First-principles data

## M-phase (P21/c) HfO2 (010) film with 4 layers of metal ions and vacuum on both sides, without adsorbed species
LDA on r2SCAN+rVV10 geometries results
remark: not checked against measurements; it may have no barrier to the lower form; only metastable
surface energy (mean of both faces): 2.36 J/m2
energy relative to the bulk monoclinic (P21/c) phase: 969.1 meV per cation
magnitude of the difference between its faces' vacuum levels: 0.01 eV

## M-phase (P21/c) ZrO2 (-111) film with 3 layers of metal ions and vacuum on both sides, each face losing 4 O per 44 Å² and gaining 2 F for every O lost
PBEsol on r2SCAN+rVV10 geometries results
remark: not checked against measurements
surface energy (mean of both faces, relative to the crystal and free HF and H2O at 0 K): -1.03 J/m2
energy relative to the bulk monoclinic (P21/c) phase and free HF and H2O at 0 K: -473.5 meV per cation
energy change from the bare film (per O replaced by 2 F, taking up HF and giving off H2O, negative if favorable): -1.461 eV
magnitude of the difference between its faces' vacuum levels: 0.00 eV